MnMo$_{17}$S$_{36}$ in Amm2, #38 / r²SCAN+rVV10 (remark: the magnetic order is undecided) / total magnetic moment per atom: 0.02 μB/atom